single Cr adatom at a close-packed step on the Au(100) surface | GGA-PBEsol (remark: the same calculation in r2SCAN+rVV10 missed its lab check on barriers) | Ea for hopping on the upper terrace: 0.787 eV | activation energy for adatom hopping along the foot of the step: 0.500 eV | step-down diffusion barrier via the hopping mechanism, relative to the upper-edge site: 1.013 eV | additional step-edge barrier for hopping down, taken as descent saddle energy minus terrace saddle energy: 0.252 eV | step-descent barrier by exchange, from the upper step edge: 0.370 eV | additional step-edge barrier for exchange descent, taken as descent saddle energy minus terrace saddle energy: -0.391 eV
single Al adatom at a close-packed step on the V(110) surface | RPBE (remark: the same calculation in r2SCAN+rVV10 missed its lab check on barriers; the program warned about an electronic state) | Ea for hopping on the upper terrace: 0.118 eV | additional step-edge barrier for hopping down, taken as descent saddle energy minus terrace saddle energy: 0.867 eV | additional step-edge barrier for exchange descent, taken as descent saddle energy minus terrace saddle energy: 0.033 eV
single In adatom at a close-packed step on the Nb(110) surface | GGA-PBEsol (remark: the same calculation in r2SCAN+rVV10 missed its lab check on barriers) | Ea for hopping on the upper terrace: 0.124 eV | activation energy for adatom hopping along the foot of the step: 0.271 eV | step-down diffusion barrier via the hopping mechanism, relative to the upper-edge site: 0.592 eV | additional step-edge barrier for hopping down, taken as descent saddle energy minus terrace saddle energy: 0.437 eV | step-descent barrier by exchange, from the upper step edge: 0.648 eV | additional step-edge barrier for exchange descent, taken as descent saddle energy minus terrace saddle energy: 0.493 eV
single Pt adatom at a close-packed step on the W(110) surface | RPBE (remark: the same calculation in r2SCAN+rVV10 missed its lab check on barriers) | Ea for hopping on the upper terrace: 0.577 eV | activation energy for adatom hopping along the foot of the step: 0.395 eV | step-down diffusion barrier via the hopping mechanism, relative to the upper-edge site: 0.496 eV | additional step-edge barrier for hopping down, taken as descent saddle energy minus terrace saddle energy: 0.014 eV